First-principles data

DFT-r2SCAN gives Pb3SnTe5Zn in R3m (remark: doubtful: it includes the strain energy of another functional's geometry) a ΔEf of -0.37 eV per atom.
GAM predicts that AgAuCu3Dy in R3m (remark: doubtful: it includes the strain energy of another functional's geometry) has a ΔEf of -0.07 eV per atom.
DFT-r2SCAN predicts that AgCoFeV in Pmmm (remark: doubtful: it relaxed to a cell whose proportions differ from the given one's by over 8%) has a ΔEf of 0.26 eV per atom.
DFT-HSE06 predicts that NbVO5 in P4/nmm has a ΔEf of -2.64 eV per atom.
DFT-r2SCAN predicts that Ag2NaSe2Tl in P-3m1 has a ΔEf of -0.51 eV per atom.
DFT-PBEsol gives barium nickel trioxide in P6_3mc a ΔEf of -1.78 eV per atom.
SevenNet-0 (machine-learned potential) gives NaTiHfTe4 in Cm a ΔEf of -0.86 eV per atom.
MS-PBEl gives HfAl3C2N2 in C2/m (remark: doubtful: it includes the strain energy of another functional's geometry) a ΔEf of -0.40 eV per atom.
PET-OMAD-S (machine-learned potential) gives LaTa2Si2 in I4/mmm a ΔEf of -0.55 eV per atom.
DFT-r2SCAN gives Al2CaO5Pb in Cm (remark: doubtful: it includes the strain energy of another functional's geometry) a ΔEf of -2.80 eV per atom.
DFT-HSE06 predicts that Cd4ZnSe3STe in C2 (C2 order with 50% unlike pairs) has a ΔEf of -0.72 eV per atom.
SevenNet-l3i5 (machine-learned potential) predicts that Y3Au2Ag3 in P-62m has a ΔEf of -0.57 eV per atom.